{"compound": "the gas-phase protolysis RhF6 + (CH3)3CNH2 → Rh((CH3)3CNH)F5 + HF", "method": "ωB97X-D3(BJ)", "H-F bond length in the second product (bond formed by the reaction) [Å]": 0.93, "Mayer bond order of the new H-F bond in the second product": 0.97}
{"compound": "a-InGaZnO (In:Ga:Zn = 1:1:2)", "system": "Zn atom (bonded to 5 O; 3.20 Å from the defect) at an O vacancy with one H 2.2 Å away (charge -1; as H on metal; the missing O was bonded to 2 Ga and 1 Zn; the metals nearest to the vacant site are Ga at 1.6 Å, Zn at 1.7 Å, Ga at 2.7 Å, Zn at 3.1 Å and Zn at 3.2 Å)", "method": "HSE06 on r2SCAN geometries", "remark": "such values missed their lab check; a learned potential made the glass; metals trap two of the electrons, and in HSE06 such forms are almost never as stable as charge +1; includes a lasting rearrangement of the glass; the sign means little, as η is near 1", "zinc-67 quadrupolar coupling C_Q [MHz]": -30.8}
{"compound": "amorphous indium zinc oxide with an atomic In:Zn ratio of 1:2", "system": "Zn atom (bonded to 4 O; 3.40 Å from the defect) at interstitial H (charge -1; as a hydroxyl; nearest metals Zn at 2.2 Å, In at 2.5 Å, Zn at 2.5 Å, Zn at 2.6 Å and Zn at 2.7 Å)", "method": "LAK on r2SCAN geometries", "remark": "such values missed their lab check; a learned potential made the glass; it may ionize in a larger cell; metals trap two of the electrons, and in HSE06 such forms are almost never as stable as charge +1; includes a lasting rearrangement of the glass", "zinc-67 quadrupolar coupling C_Q [MHz]": 41.2}
{"compound": "boron monoarsenide", "space_group": "F-43m", "system": "(111) biaxial tension, equal in-plane strains, zero out-of-plane normal stress", "method": "r2SCAN", "true stress averaged over the two in-plane directions at ε_biax = 12% [GPa]": 25.2, "true stress averaged over the two in-plane directions at ε_biax = 14% [GPa]": 26.6, "true stress averaged over the two in-plane directions at ε_biax = 16% [GPa]": 27.4, "true stress averaged over the two in-plane directions at ε_biax = 18% [GPa]": 27.8, "true stress averaged over the two in-plane directions at ε_biax = 20% [GPa]": 27.8, "true stress averaged over the two in-plane directions at ε_biax = 22% [GPa]": 27.5}
{"compound": "O-covered Nb(110) at a coverage of 26.1 O atoms/nm², starting from the clean surface", "system": "0.92 nm² surface cell", "method": "r2SCAN+rVV10", "remark": "a rebuilt layer, which a real surface needn't reach; from a provisional projection", "average O–Nb ICOHP of added O bonded to 4 Nb [eV]": -3.27, "average O–Nb ICOBI of added O atoms coordinated to 4 Nb": 0.40}
{"compound": "nickel disilicide", "space_group": "Fm-3m", "system": "Fe solute, chemical potentials bounded by the elemental phases or spontaneous vacancy formation, competing compounds not considered", "method": "r2SCAN", "remark": "this method missed its lab check", "activation energy for Ni-vacancy-mediated diffusion at equilibrium under Ni-rich conditions, referenced to the most stable site [eV]": 6.24, "equilibrium Ea for Ni-vacancy-assisted diffusion from the ground-state site, Si-rich [eV]": 5.90}
{"compound": "reactant complex of the gas-phase reaction Hf(CH3)2Cp2 + Si(OH)(OSiH3)3 → Hf(CH3)2Cp(OH) + Si(OSiH3)3(cyclo[CHCHCHCHCH])", "system": "singlet; second reactant: a molecular model of a lone silanol; surface modeled: silica", "method": "ωB97X-D3(BJ)", "ΔS with respect to the free reactants at 298 K and 1 bar [J/(mol K)]": -201.9, "Hirshfeld fragment charge (first reactant) [e]": 0.06}
{"compound": "W_Hf defect near the amorphous HfO2/1L WS2 interface", "system": "within a-HfO2, 2.3 Å beyond interface 1, first shell of 6 O", "method": "HISS", "remark": "one site in one model; one charge is only metastable; the same calculation in HSE06 missed its lab check", "thermodynamic charge transition level ε(+1/0) relative to the valence band maximum of monolayer WS2 [eV]": 2.87}
{"compound": "monoclinic HfO2", "space_group": "P21/c", "system": "Sr on Hf's site next to W on Hf's site, charge -1, spin 1/2, about C1 symmetry, nucleus: Hf with 7 O at 2.03 to 2.24 Å, 3.55 Å from the atom with the most spin", "method": "r2SCAN on HSE06 geometries", "remark": "hardly checked against measurements for such a metal; the isotropic part lacks core polarization", "A_iso(¹⁷⁷Hf) [MHz]": 6.04, "¹⁷⁷Hf anisotropic hyperfine parameter b (A∥ = a + 2b) [MHz]": 0.37}
{"compound": "a free-standing (-111) film of 6 cation layers cut from monoclinic (P21/c) ZrO2", "system": "with 2 H2O taken up on each face, doped with 1 Sr for Zr and 1 O vacancy per 44 Å² cell, dopants in the second cation layer", "method": "PBEsol on r2SCAN+rVV10 geometries", "remark": "not checked against measurements; sensitive to the arrangement of H", "doping-induced change in the vacuum level difference (dopant-side surface minus opposite surface) [eV]": -0.56}
{"compound": "vacancy of B beside O on N's site in free-standing monolayer h-BN", "method": "dielectric-dependent range-separated hybrid r2SCAN", "preferred charge state when the Fermi level lies at the middle of the band gap [e]": 0.00, "upper limit of the stable charge-state range [e]": 0.00, "most negative stable charge state [e]": -2}
{"compound": "α-quartz SiO2(0001) slab at a geminal hydroxyl coverage of 9.7 OH/nm²", "system": "etch step (*O)SiF3 + H(g) → *O• + SiHF3(g) (H• breaking the last Si-O back bond, from the Si side; once the site has reacted with 1 HF), 1.44 nm² surface cell", "method": "RPBE//r2SCAN+rVV10", "remark": "r2SCAN+rVV10 missed its lab check on barriers; a lower path may exist; semilocal DFT tends to lower or remove radicals' barriers", "forward barrier from the adsorbed state [eV]": 1.21, "E(TS) − E(separated reactants) [eV]": 1.28, "reverse activation energy relative to the adsorbed products [eV]": 0.33, "overall reaction barrier, taken as the greatest climb from any state to a later one on the energy profile including desorption [eV]": 1.28}
{"compound": "WO3 in the amorphous state", "system": "reaction W-O + H2O → W-OH + H-O of one molecule with one W-O bond, one typical site, d(W–O) = 1.83 Å, ∠W–O–W = 112°, attacked W coordination 6 O, leaving O coordination 2 W, molecule not yet present", "method": "r2SCAN+rVV10", "remark": "a learned potential made the glass; its cells are open ones, with large voids", "Bader charge on the attacked W atom [e]": 2.98, "partial charge (Bader) on the leaving O [e]": -1.06}
{"compound": "the reaction Al(CH3)2* + ZrBr4* → Al(CH3)2Br* + ZrBr3* on Al-terminated D023-ZrAl3(110)", "method": "harmonic transition-state theory on RPBE//rev-vdW-DF2", "log10 of the forward rate constant in s⁻¹ at 200 °C, per site at unit coverages": 4.5, "log10 of the forward rate constant in s⁻¹ at 300 °C, per site at unit coverages": 5.9, "log10 of the forward rate constant in s⁻¹ at 400 °C, per site at unit coverages": 6.8, "log10 of the reverse reaction rate per site in s⁻¹ at unit coverages and 300 °C": 8.3}
{"compound": "reaction Mo(PhEt)2* → Mo(cyclo[C(CHCH3)CHCHCHCHCH])(PhEt)* + H* on Mo(321) precovered with 7.8 H per nm²", "system": "1.67 nm² cell, PhEt: ethylbenzene", "method": "RPBE//rev-vdW-DF2", "remark": "it binds differently on the clean surface", "ΔEa,app (covered − clean), with gas-phase reference states [eV]": 1.35}
{"compound": "Nb in place of Hf at the 180° domain wall on (100) in polar orthorhombic (Pca21) HfO2", "system": "with the tetragonal pattern reversed and the polar layers in register, charge +1, defect at (0, 0, 0) of the non-polar parent's cell, one defect per 51 Å² of wall", "method": "LDA on r2SCAN+rVV10 geometries", "remark": "not checked against measurements; uncorrected for its images' field, which can attract the wall", "Eb to the domain wall (positive if attractive) [eV]": 0.093, "defect energy offset between the two domains, magnitude [eV]": 0.002}
{"compound": "amorphous gallium zinc oxide with an atomic Ga:Zn ratio of 1:5", "system": "Zn atom (bonded to 4 O at 1.91 to 2.16 Å) (the lower in coupling of 2 such), pristine structure from quench run 6", "method": "LAK on r2SCAN geometries", "remark": "such values missed their lab check; a learned potential made the glass", "zinc-67 quadrupolar coupling C_Q [MHz]": -33.1}
{"compound": "tungsten silicide", "space_group": "I4/mmm", "system": "Rh hopping between interstitial positions", "method": "PBEsol on r2SCAN geometries", "remark": "not checked against measurements", "barrier to migration parallel to the (001) plane [eV]": 3.49, "upper-bound activation energy for migration in three dimensions [eV]": 3.78}
{"compound": "parallel GaS homobilayer undergoing a sliding-induced stacking transition from AbbA BccB to AbbA CaaC", "system": "+2% in-plane biaxial strain, sites labeled bottom to top, uppercase for anions and lowercase for cations", "method": "LDA", "remark": "not checked against measurements", "formation energy of a shear domain wall within the FK model [eV/nm]": 0.741, "tensile domain wall energy (Frenkel-Kontorova model) [eV/nm]": 1.174, "tensile domain-wall width w from the Frenkel-Kontorova (FK) model [nm]": 6.33}
{"compound": "β-Si3N4(0001) surface terminated with 6.0 NH2 and 6.0 NH per nm²", "system": "band of the Mo-N stretch of N bonded to Mo and Si (mixed with the Si-N stretch of N bonded to Mo and Si; twist of NH2 bonded to two Si; one mode per cell) at the reacting site before the step N-MoCl4* + NH3 → N-MoCl3(NH2)* + HCl (earlier: MoCl5 binds at N-H and loses Cl as HCl; one surface proton had also moved), cell area 1.5 nm²", "method": "r2SCAN+rVV10", "remark": "such values missed their lab check in r2SCAN+rVV10", "harmonic vibrational wavenumber ν̃ [cm-1]": 1093}
{"compound": "reaction Co(acac)3(g) + SiH4(g) → CoSi(s) + 9/2 C2H4(g) + 6 CO(g) + 7/2 H2(g)", "system": "acac: acetylacetonate", "method": "optB88-vdW//rev-vdW-DF2", "remark": "this method missed its lab check, putting depositions too far uphill", "ZPE-uncorrected reaction energy (electronic energies only) [eV]": 9.75, "Gibbs free energy of reaction at 200 °C and 1 bar partial pressure of each gas [eV]": -0.15, "Gibbs free energy of reaction at 300 °C and 1 bar partial pressure of each gas [eV]": -1.97, "Gibbs free energy of reaction at 400 °C and 1 bar partial pressure of each gas [eV]": -3.77}
{"compound": "bare Pd(111)", "system": "Si atom (in C6H18N3Si; bonded to 3 N, and to 2 Pd of the surface) of reacted SiH(NMe2)3 (split into C6H18N3Si (on Pd) and H (on Pd)), coverage 0.95 per nm²", "method": "RPBE ΔSCF on r2SCAN+rVV10 geometries", "remark": "its lab check passed, but had no case like this; other products may be lower", "Si 2p3/2 binding energy (referenced to the Fermi level, calibrated to one measured line) [eV]": 100.84}
{"compound": "a Si dangling bond (backed by two O and one Si) near the interface of SiO2 on Si(111)", "system": "1.4 Å into the amorphous SiO2 from interface 1, total charge 0, reaction: Si-H + H′2 → Si-H′ + HH′", "method": "HISS", "remark": "one path at one site in one model; the same calculation in HSE06 missed its lab check", "forward activation energy [eV]": 2.22, "back-reaction barrier, Eb,rev [eV]": 2.23, "ΔE_rxn [eV]": 0.00}
{"compound": "CoSi2(111) (bare, Si-Co-Si termination)", "system": "Cl atom (bonded to Si and Co of the surface) of reacted WOCl4 (split into Cl2OW (on Co and Si), Cl (on Si) and Cl (on Co and Si)), adsorption density 0.91 nm⁻²", "method": "RPBE ΔSCF on r2SCAN+rVV10 geometries", "remark": "not checked against measurements; other products may be lower", "Cl 2p3/2 binding energy shift relative to Cl bonded to W in gas-phase WOCl4 (work function of the adsorbate-free surface added) [eV]": -2.11}
{"compound": "ZrSiO4 in the amorphous state", "system": "reaction Zr-O + NH3 → Zr-NH2 + H-O of one molecule with one Zr-O bond, one typical site with d(Zr–O) = 2.19 Å, CN(attacked Zr) = 7 O, CN(leaving O) = 1 Si + 2 Zr, angles at O = 102° and 105° to this bond", "method": "r2SCAN on r2SCAN+rVV10 geometries", "remark": "the same calculation in r2SCAN+rVV10 missed its lab check on reaction energies; a learned potential made the glass; other bonds change too; the search is unsure in glasses with a metal; includes a lasting rearrangement of the glass", "ΔEr with respect to the isolated gas molecule and the empty glass host (exothermic if < 0) [eV]": 0.84}
{"compound": "elementary step CF3CHCHC(CF3)O* → CF3CCHC(CF3)O* + H* on the Al/Cu-terminated θ-CuAl2(101) surface", "method": "harmonic transition-state theory on optB88-vdW//rev-vdW-DF2", "remark": "the same calculation in rev-vdW-DF2 missed its lab check on barriers", "log10 of the reverse reaction rate per site in s⁻¹ at unit coverages and 300 °C": 2.9, "log10 of the reaction probability per incident gas molecule at 300 °C": 0.0}
{"compound": "elementary step Si2Cl6* → SiCl2SiCl3* + Cl* on Mo3Si(110) (Si termination) with PF3 pre-adsorbed at 3.0 per nm²", "system": "surface cell area 1.35 nm²", "method": "harmonic transition-state theory on r2SCAN+rVV10//rev-vdW-DF2", "remark": "the same calculation in rev-vdW-DF2 missed its lab check on clean surfaces' barriers; the layer rearranges into a higher form than its reference, and a lower one may exist; may be too fast, as any rise to the separated fragments isn't counted", "log10 k_fwd (s⁻¹) at 200 °C": 6.8, "log10 k_fwd (s⁻¹) at 300 °C": 7.6, "log10 k_fwd (s⁻¹) at 400 °C": 8.2}
{"compound": "hydroxylated α-Al2O3(0001), with 15.3 bridging OH per nm²", "system": "C atom (in a molecule with no bond to the surface; bonded to 2 H and 2 C) of intact adsorbed EtCOOH, coverage 0.73 per nm²", "method": "HSE06 ΔSCF on r2SCAN+rVV10 geometries", "remark": "not checked against measurements", "core-level C 1s binding-energy shift (relative to C bonded to 2 H and 2 C in gaseous EtCOOH) [eV]": -1.10}
{"compound": "amorphous In-Ga-Zn oxide (In:Ga:Zn = 4:2:3)", "system": "O atom (bonded to 2 In, 1 Ga and 1 Zn; to 2 In and 1 Ga without the defect; 3.13 Å from the defect) at an O vacancy holding two H (charge 0; as two H on metals; the missing O was bonded to 1 In, 1 Ga and 2 Zn; nearest metals Ga at 1.6 Å, Zn at 1.9 Å, In at 2.5 Å, Zn at 2.7 Å and Zn at 3.4 Å)", "method": "LAK on r2SCAN geometries", "remark": "such values missed their lab check; a learned potential made the glass", "¹⁷O quadrupolar coupling constant C_Q [MHz]": 2.53}
{"compound": "wurtzite GaN", "space_group": "P63mc", "system": "Ca on Ga's site next to F on N's site, charge 0, spin 1/2, about C1 symmetry, nucleus: N with 4 Ga at 1.93 to 1.96 Å, 1.96 Å from the atom with the most spin, the lower in isotropic coupling's size of 2 such", "method": "HSE06", "remark": "this charge is never the stable one", "principal component of A(¹⁴N) with the smallest absolute value [MHz]": 33.0, "¹⁴N principal hyperfine coupling constant (middle by magnitude) [MHz]": 33.1, "largest-magnitude principal component of the nitrogen-14 hyperfine interaction [MHz]": 44.4, "core spin-polarisation contribution to the ¹⁴N Fermi contact term [MHz]": -3.20}
{"compound": "ordered Hf0.5Zr0.5O2", "space_group": "Pc", "system": "Si substituting for Hf (Si_Hf), spin-polarized, total moment 0 μB at charge state 0 and 1 μB at charge state -1, not the lowest-energy structure but a metastable one at charge state 0", "method": "HSE06", "remark": "other motions may carry the capture; the host also self-traps holes; from an extrapolated curve; such barriers missed their lab check, and real ones can be far lower", "nonradiative hole capture barrier in the Marcus approximation, charge state -1 before capture [eV]": 1.14}
{"compound": "CHOH* dissociation to HCO* + H* at the (100) surface of iridium", "method": "rev-vdW-DF2", "remark": "not checked against measurements", "reaction energy with each species adsorbed separately [eV]": -0.55}